{"formula": "a free-standing (-111) film of 6 cation layers cut from monoclinic (P21/c) Hf0.5Zr0.5O2", "case": "Hf and Zr in alternate planes, bare, doped with 1 Sr for Hf and 1 O vacancy per 44 Å² cell, dopants in the outermost cation layer", "xc": "LDA on r²SCAN+rVV10 geometries", "remark": "the same calculation in r2SCAN+rVV10 missed its lab check", "segregation energy from the film's middle (negative if favorable) [eV per Sr]": -2.542}